First-principles data

With r2SCAN+rVV10, we obtain for β-Si₃N₄(0001) with 6.0 × 10¹⁴ F/cm² and 6.0 × 10¹⁴ NH/cm², after taking up 2.7 × 10¹⁴ HF/cm² (lateral cell area of 1.50 nm²) (remark: a rebuilt layer, which a real surface needn't reach; from a provisional projection) a mean ICOHP of the intact back bonds to N before the modification (lifted surface Si bonded to 3 F of the added atoms) of -8.20 eV and a mean ICOHP of the intact back bonds to N after the modification (lifted surface Si bonded to 3 F of the added atoms) of -7.18 eV.

Calculations on an ordered monolayer of the thiol C12H26S (R-SH → RS* + H*, R = dodecyl, H* on a surface anion) on clean monoclinic HfO₂(-111) (areal density 2.29 nm⁻², 1-molecule supercell) with r2SCAN+rVV10 on rev-vdW-DF2 geometries (remark: not checked against measurements) yield a reaction energy per molecule (from the uncoated surface and the gas, negative if favourable) of -2.74 eV.

With transition-state theory on r2SCAN+rVV10 with PBEsol's prefactor, we obtain for one molybdenum adatom on a 1×1 commensurate ruthenium overlayer two atomic layers thick on Rh(111) (remark: not checked against measurements; the slab's magnetism may be an artefact; the added element's arrangement is assumed) a rate per path of hopping in the easiest direction (25 °C) of 65 s⁻¹, a rate per path of hopping in the easiest direction (100 °C) of 9100 s⁻¹, a rate per path of hopping in the easiest direction (250 °C) of 2.5e+06 s⁻¹ and a rate per path of hopping in the easiest direction (400 °C) of 5.7e+07 s⁻¹.

With rev-vdW-DF2//r2SCAN+rVV10, we obtain for the reaction O-H* + MoOF4 → O-MoOF3* + HF on amorphous SiO₂ surface with an OH density of 4.1 nm⁻² (lateral cell area: 1.45 nm²) (remark: r2SCAN+rVV10 missed its lab check on barriers; one patch of a glass that a learned potential made; the slab has a lower form) an activation barrier (from the adsorbed state) of 0.42 eV and a transition-state energy (relative to the separated reactants) of -0.44 eV.